* Y3SbO7 in No. 63, (001)-oriented surface, outermost layer 2 O, subsurface YSb, from the bulk band edges: HSE ionization energy 6.62 eV
* BaZnC2O6 in No. 148, (0001)-oriented surface, outermost layer half a layer of Zn, subsurface CO3, from the bulk band edges: HSE ionization energy 7.62 eV
* ZnGdAsO in No. 129, (101)-oriented surface, outermost layer Gd, subsurface ZnO, from the bulk band edges: r²SCAN ionization energy 3.12 eV
* AlF3 in No. 63, (110)-oriented surface, outermost layer half a layer of Al2F2, subsurface 4 F, from the bulk band edges: r²SCAN ionization energy 11.73 eV
* Co2Na7RbO6 in No. 12, (110)-oriented surface, outermost layer half a layer of Rb, subsurface Na, from the bulk band edges: r2SCAN+U ionization energy 2.44 eV
* ordered MgTe0.75Se0.25 in No. 115, (001)-oriented surface, outermost layer half a layer of Mg, subsurface Te, Mg, Te, Mg and Se, from the bulk band edges: r2SCAN+rVV10 ionization energy 5.87 eV
* Y5La11O24 in No. 5, (001)-oriented surface, outermost layer LaO2, subsurface Y2O2, LaO2 and LaO2, from the bulk band edges: r²SCAN ionization energy 4.78 eV
* rutile GeO2 in P42/mnm, (110) surface, ending in O over Ge2O2, from the bulk band edges: HSE ionization energy 9.39 eV
* Cs2SiAs2 in No. 72, (130)-oriented surface, outermost layer Cs, subsurface As and CsAs, from the bulk band edges: HSE ionization energy 2.05 eV
* Ti2SrBaO6 in No. 107, (110)-oriented surface, outermost layer BaSrO2, subsurface Ti2O4, from the bulk band edges: r²SCAN ionization energy 3.31 eV
* SrCaC2O6 in No. 26, (100)-oriented surface, outermost layer O, subsurface CaCO, from the bulk band edges: r²SCAN ionization energy 6.93 eV
* Fe3Ca2O8 in No. 2, (01-1)-oriented surface, outermost layer O, subsurface O and Ca, from the bulk band edges: r2SCAN+U ionization energy 5.98 eV
* AgMg2GaSe4 in I-42m, (110) surface, ending in Se over 2 Mg, from the bulk band edges: HSE ionization energy 6.47 eV
* Nb2SnO6 in No. 15, (001)-oriented surface, outermost layer O, subsurface O and O, from the bulk band edges: r²SCAN ionization energy 6.54 eV
* β-quartz SiO2, (10-11)-oriented surface, outermost layer O, subsurface Si, from the bulk band edges: r²SCAN ionization energy 8.13 eV; vs experiment: SiO2 (amorphous): ionisation energy = 9.4 eV
* CoNaCs2F6 in No. 12, (100)-oriented surface, outermost layer Cs, subsurface F, from the bulk band edges: r2SCAN+U ionization energy 6.29 eV